First-principles data

| crystal | symmetry | system | theory | result |
|---|---|---|---|---|
| Si2CN4 | Aea2 | Re on Si's site | HSE | distance from the Re atom to its nearest neighbour, N (charge -1) 1.91 Å; displacement of the Re atom from the lattice site (charge -1) 0.43 Å; distance from the Re atom to its nearest neighbour, N (charge -3) 1.65 Å; displacement of the Re atom from the lattice site (charge -3) 1.35 Å |
| monoclinic Al7BN8 | Cm | Re substitutional on Al (Re_{Al}), chemically ordered alloy, 4b site, 4 N neighbors, mean bond length 1.90 Å | r²SCAN | distance from the Re atom to its nearest neighbour, N (charge +4) 1.78 Å; displacement of the Re atom from the lattice site (charge +4) 0.12 Å; distance from the Re atom to its nearest neighbour, N (charge +3) 1.82 Å; displacement of the Re atom from the lattice site (charge +3) 0.13 Å; distance from the Re atom to its nearest neighbour, N (charge +2) 1.90 Å; displacement of the Re atom from the lattice site (charge +2) 0.15 Å |